{"compound": "monoclinic germanous oxide", "space_group": "P21/m, monoclinic", "method": "rVV10", "avg. NN distance at the O site (3 neighbors) [Å]": 2.025}
{"compound": "monoclinic CsRb2Ir3O6", "space_group": "Cm, monoclinic", "method": "hybrid DFT (HSE06)", "avg. NN distance at the O site (3 neighbors) [Å]": 2.094}